Calculated properties

## dissociation of adsorbed cyclo[C(CH3)CH2CH2CH2CH2] into cyclo[C(CH3)CH2CH2CH2CH]* and H* on Ir(111)
harmonic transition-state theory on optB88-vdW//rev-vdW-DF2 results
remark: the same calculation in rev-vdW-DF2 missed its lab check on barriers
log10 of the forward rate coefficient in s⁻¹ at 200 °C: 9.0
log10 of the forward rate coefficient in s⁻¹ at 300 °C: 9.7
log10 of the forward rate coefficient in s⁻¹ at 400 °C: 10.2
log₁₀(k_−1/s⁻¹), reverse step, per site with θ = 1 for each reacting adsorbate, T = 300 °C: 5.8

## N-transfer step from adsorbed CCN to the Rh(111) surface, CCN* → C2* + N*
harmonic transition-state theory on rev-vdW-DF2 results
remark: this method missed its lab check on barriers
log10 of the forward rate coefficient in s⁻¹ at 200 °C: -9.0
log10 of the forward rate coefficient in s⁻¹ at 300 °C: -5.3
log10 of the forward rate coefficient in s⁻¹ at 400 °C: -2.7
log₁₀(k_−1/s⁻¹), reverse step, per site with θ = 1 for each reacting adsorbate, T = 300 °C: -3.1

## CH2CH* → CH2* + CH* on Cu(111)
harmonic transition-state theory on rev-vdW-DF2 results
remark: this method missed its lab check on barriers
log10 of the forward rate coefficient in s⁻¹ at 200 °C: -3.8
log10 of the forward rate coefficient in s⁻¹ at 300 °C: -1.0
log10 of the forward rate coefficient in s⁻¹ at 400 °C: 1.1
log₁₀(k_−1/s⁻¹), reverse step, per site with θ = 1 for each reacting adsorbate, T = 300 °C: 10.7

## the reaction dmap* → CH3N(CH3)CH2CH(CH2)O* + H* on Al-terminated θ-CuAl2(001), dmap: 1-dimethylamino-2-propoxide
harmonic transition-state theory on RPBE//rev-vdW-DF2 results
log10 of the forward rate coefficient in s⁻¹ at 200 °C: -3.4
log10 of the forward rate coefficient in s⁻¹ at 300 °C: -0.5
log10 of the forward rate coefficient in s⁻¹ at 400 °C: 1.5

## RuF5(a) + Si(CH3)3(a) → RuF4(a) + SiF(CH3)3(a) on a Ru(0001) surface
harmonic transition-state theory on RPBE//rev-vdW-DF2 results
remark: a lower minimum lies just before the saddle; further bonds break past the saddle
200 °C forward rate constant per site at unit coverages, log10(k/s⁻¹): 5.5
300 °C forward rate constant per site at unit coverages, log10(k/s⁻¹): 6.8
400 °C forward rate constant per site at unit coverages, log10(k/s⁻¹): 7.7

## the reaction Ti(N(CH3)2)2Cl2* → Ti(CH3NCH2)(N(CH3)2)Cl2* + H* on Si-terminated C54-TiSi2(111)
harmonic transition-state theory on r2SCAN+rVV10//rev-vdW-DF2 results
remark: the same calculation in rev-vdW-DF2 missed its lab check on barriers; the barrier may be too low, as DFT didn't follow the whole path
log10 of the forward rate coefficient in s⁻¹ at 200 °C: 0.6
log10 of the forward rate coefficient in s⁻¹ at 300 °C: 2.8
log10 of the forward rate coefficient in s⁻¹ at 400 °C: 4.3
log₁₀(k_−1/s⁻¹), reverse step, per site with θ = 1 for each reacting adsorbate, T = 300 °C: 6.8
common logarithm of the reaction probability per molecule striking the surface from the gas at 300 °C: -3.1

## the reaction AlH2(Cp)* → AlH(Cp)* + H* on Al/Ni-terminated NiAl(110)
harmonic transition-state theory on r2SCAN+rVV10//rev-vdW-DF2 results
remark: the same calculation in rev-vdW-DF2 missed its lab check on barriers; no saddle, as the path falls straight to the products
log10 of the forward rate coefficient in s⁻¹ at 200 °C: 11.1
log10 of the forward rate coefficient in s⁻¹ at 300 °C: 11.2
log10 of the forward rate coefficient in s⁻¹ at 400 °C: 11.3
log₁₀(k_−1/s⁻¹), reverse step, per site with θ = 1 for each reacting adsorbate, T = 300 °C: 10.5
common logarithm of the reaction probability per molecule striking the surface from the gas at 300 °C: 0.0

## decomposition ScI* ⟶ Sc* + I* over Al/Sc-terminated Al3Sc(111)
harmonic transition-state theory on RPBE//rev-vdW-DF2 results
remark: no saddle was found on the path
log10 of the forward rate coefficient in s⁻¹ at 200 °C: 3.1
log10 of the forward rate coefficient in s⁻¹ at 300 °C: 4.9
log10 of the forward rate coefficient in s⁻¹ at 400 °C: 6.2
log₁₀(k_−1/s⁻¹), reverse step, per site with θ = 1 for each reacting adsorbate, T = 300 °C: 12.9

## the reaction cyclo[CH(SiH)CHCHCHCH]* → (Cp)* + SiH* on Si-terminated hexagonal MoSi2(10-11)
harmonic transition-state theory on r2SCAN+rVV10//rev-vdW-DF2 results
remark: the same calculation in rev-vdW-DF2 missed its lab check on barriers
log10 of the forward rate coefficient in s⁻¹ at 200 °C: 4.5
log10 of the forward rate coefficient in s⁻¹ at 300 °C: 6.2
log10 of the forward rate coefficient in s⁻¹ at 400 °C: 7.3
log₁₀(k_−1/s⁻¹), reverse step, per site with θ = 1 for each reacting adsorbate, T = 300 °C: 7.8

## surface reaction TaNI2(ads) + H(ads) → TaNI(ads) + HI(ads) on N-terminated ε-TaN(10-11)
harmonic transition-state theory on optB88-vdW//rev-vdW-DF2 results
remark: the same calculation in rev-vdW-DF2 missed its lab check on barriers; only an estimate, as no saddle converged
200 °C forward rate constant per site at unit coverages, log10(k/s⁻¹): -14.4
300 °C forward rate constant per site at unit coverages, log10(k/s⁻¹): -9.7
400 °C forward rate constant per site at unit coverages, log10(k/s⁻¹): -6.4
log₁₀(k_−1/s⁻¹), reverse step, per site with θ = 1 for each reacting adsorbate, T = 300 °C: 11.3

## RhCl(CO)* decomposition to RhCl* + CO* on an Si-terminated MnP-type RhSi(011) slab with axes labelled so that b < a < c
harmonic transition-state theory on r2SCAN+rVV10//rev-vdW-DF2 results
remark: the same calculation in rev-vdW-DF2 missed its lab check on barriers; the barrier may be far too high, as the path may not begin at the reactant's lowest pose
log10 of the forward rate coefficient in s⁻¹ at 200 °C: 2.2
log10 of the forward rate coefficient in s⁻¹ at 300 °C: 4.0
log10 of the forward rate coefficient in s⁻¹ at 400 °C: 5.3
log₁₀(k_−1/s⁻¹), reverse step, per site with θ = 1 for each reacting adsorbate, T = 300 °C: 10.4

## Si2H6(ads) → SiH3SiH2(ads) + H(ads) on Si-terminated NiSi2(111)
harmonic transition-state theory on RPBE//rev-vdW-DF2 results
remark: the reactant is unbound in this method, so this means little
log10 of the forward rate coefficient in s⁻¹ at 200 °C: 5.7
log10 of the forward rate coefficient in s⁻¹ at 300 °C: 6.8
log10 of the forward rate coefficient in s⁻¹ at 400 °C: 7.6

## step from cyclo[CH(O)CH2CHCHCHCH]* and O* (initial state) to cyclo[CCH2CH(O)CHCHCH]* and OH* (final state) on the Mo(110) facet
harmonic transition-state theory on optB88-vdW//rev-vdW-DF2 results
remark: the same calculation in rev-vdW-DF2 missed its lab check on barriers
200 °C forward rate constant per site at unit coverages, log10(k/s⁻¹): -2.6
300 °C forward rate constant per site at unit coverages, log10(k/s⁻¹): 0.2
400 °C forward rate constant per site at unit coverages, log10(k/s⁻¹): 2.1
log₁₀(k_−1/s⁻¹), reverse step, per site with θ = 1 for each reacting adsorbate, T = 300 °C: 6.8

## reaction CH4(a) → CH3(a) + H(a) on δ-Ni2Si(100), Ni termination, b < a < c axis convention
harmonic transition-state theory on optB88-vdW//rev-vdW-DF2 results
remark: the same calculation in rev-vdW-DF2 missed its lab check on barriers
log10 of the forward rate coefficient in s⁻¹ at 200 °C: 3.6
log10 of the forward rate coefficient in s⁻¹ at 300 °C: 5.1
log10 of the forward rate coefficient in s⁻¹ at 400 °C: 6.1
log₁₀(k_−1/s⁻¹), reverse step, per site with θ = 1 for each reacting adsorbate, T = 300 °C: 9.2
common logarithm of the reaction probability per molecule striking the surface from the gas at 300 °C: -6.4

## Mo(NH)Br2* + H* → Mo(NH)Br* + HBr* on the Mo/N-terminated β-Mo2N(001) surface
harmonic transition-state theory on r2SCAN+rVV10//rev-vdW-DF2 results
remark: the same calculation in rev-vdW-DF2 missed its lab check on barriers; close to its periodic image, so may depend on the cell's size; probably too high; no saddle, and the path may rise further
200 °C forward rate constant per site at unit coverages, log10(k/s⁻¹): -10.2
300 °C forward rate constant per site at unit coverages, log10(k/s⁻¹): -5.8
400 °C forward rate constant per site at unit coverages, log10(k/s⁻¹): -2.7
log₁₀(k_−1/s⁻¹), reverse step, per site with θ = 1 for each reacting adsorbate, T = 300 °C: 9.1

## CH3C(C)NC* → CH3CC* + CN* on Al/Co-terminated CoAl(110)
harmonic transition-state theory on RPBE//rev-vdW-DF2 results
remark: the program warned about an electronic state
log10 of the forward rate coefficient in s⁻¹ at 200 °C: 3.1
log10 of the forward rate coefficient in s⁻¹ at 300 °C: 4.8
log10 of the forward rate coefficient in s⁻¹ at 400 °C: 6.0